Calculated properties

## B33 HfNi (Cmcm), (021) surface, ending in Ni over Ni
DFT-r2SCAN results
work function: 4.19 eV

## EuBN₂ (R-3c, #167), (10-11) facet, top layer half a plane of N, then BN, Eu, EuBN₂, Eu, BN, 2 N and BN
DFT-r2SCAN results
work function: 4.30 eV

## Sc₂AsSe (R-3m, #166), (10-11) facet, top layer Sc, then As
DFT-r2SCAN results
work function: 3.08 eV

## Sr₂Mg₁₇ (P6₃/mmc, #194), (10-10) facet, top layer half a plane of Sr₂Mg₂, then 2 Mg
DFT-r2SCAN results
work function: 3.16 eV

## NbBe12 (I4/mmm), (100) surface, ending in NbBe4 over Be
DFT-r2SCAN results
work function: 4.97 eV

## Nb₅Pd₄P₄ (I4/m, #87), (110) facet, top layer Pd, then NbP
DFT-r2SCAN results
work function: 4.12 eV

## Ti₂Co₂Ir₂GaAl (P-4m2, #115), (100) facet, top layer TiCoIrGa, then TiCoIrAl
DFT-r2SCAN results
work function: 4.47 eV

## LuCo₂Ge₂ (I4/mmm, #139), (001) facet, top layer Lu, then Ge
DFT-r2SCAN results
work function: 2.93 eV

## Ti₂Ir (I4/mmm, #139), (001) facet, top layer half a plane of Ir, then Ti
DFT-r2SCAN results
work function: 3.58 eV

## MnPdSi (P-62m, #189), (20-21) facet, top layer half a plane of Pd, then MnSi, pattern: 2 of 2 that end so
DFT-r2SCAN results
work function: 4.57 eV

## Hf2S3 (Cc), (33-1) surface, ending in Hf0.25S0.5 (out of Hf2S3) over Hf1.5S2 (out of Hf2S3) and Hf2S3
DFT-r2SCAN results
work function: 3.74 eV

## LaNi₂AsN (Cmcm, #63), (010) facet, top layer La, then 2 N
DFT-r2SCAN results
work function: 1.92 eV

## gamma2-Cr₅Al₈, (02-21) facet, top layer 2 Cr, then 2 Al
DFT-r2SCAN results
work function: 4.01 eV

## TmNiGa (Pnma, #62), (101) facet, top layer TmNi, then Tm
DFT-r2SCAN results
work function: 3.19 eV

## Hf₄TaC₅ (R-3m, #166), (10-11) facet, top layer Hf, then C, Hf, C and Ta
DFT-r2SCAN results
work function: 3.59 eV

## Tm₂Ni₂Sn (P4/mbm, #127), (201) facet, top layer Ni, then Tm
DFT-r2SCAN results
work function: 3.78 eV

## YbPdGa (Pnma, #62), (100) facet, top layer half a plane of Yb, then Ga
DFT-r2SCAN results
work function: 3.34 eV

## SrPt₄Ag (F-43m, #216), (110) facet, top layer half a plane of Pt, then SrPt₂Ag
DFT-r2SCAN results
work function: 4.20 eV

## Co₃ZnGa₂ (P4/mmm, #123), (100) facet, top layer ZnGa₂, then 3 Co
DFT-r2SCAN results
work function: 3.55 eV

## LaIr₂GaSi (P4/nmm, #129), (001) facet, top layer Si, then 2 Ir
DFT-r2SCAN results
work function: 4.93 eV

## ScTi3N4 (Cmmm), (010) surface, ending in ScTiN2 over Ti2N2
DFT-r2SCAN results
work function: 2.25 eV

## Ag₈In (I4/mmm, #139), (100) facet, top layer half a plane of Ag₂In, then 3 Ag
DFT-r2SCAN results
work function: 4.28 eV

## NiGa5 (I4/mcm), (101) surface, ending in half a plane of Ga over Ga, Ni, Ga, 3 Ga and Ga
DFT-r2SCAN results
work function: 4.39 eV

## Pt5ZnP (P4/mmm), (100) surface, ending in Pt3P over Pt2Zn
DFT-r2SCAN results
work function: 5.38 eV

## Sc2ZrN3 (Immm), (011) surface, ending in half a plane of Zr over N
DFT-r2SCAN results
work function: 2.76 eV

## K₅AuP₂ (P6₃/mmc, #194), (10-11) facet, top layer K, then K, K and KP
r2SCAN+rVV10 results
work function: 1.84 eV

## YPtP (P-6m2, #187), (0001) facet, top layer half a plane of Y, then PtP
DFT-r2SCAN results
work function: 2.31 eV

## Zr₃S (Cmcm, #63), (010) facet, top layer S, then 2 Zr
DFT-r2SCAN results
work function: 3.58 eV

## La₄Se₃S (Cmmm, #65), (110) facet, top layer half a plane of Se, then 2 La
r2SCAN+rVV10 results
work function: 4.10 eV

## YZr4N4 (I4/m), (100) surface, ending in Y over ZrN
DFT-r2SCAN results
work function: 2.57 eV

## La₄HfN₅ (I4, #79), (110) facet, top layer La, then N
DFT-r2SCAN results
work function: 1.52 eV

## Y₄Ag₃Au (P4/mmm, #123), (001) facet, top layer Ag, then Y, Ag, Y and Au
DFT-r2SCAN results
work function: 3.98 eV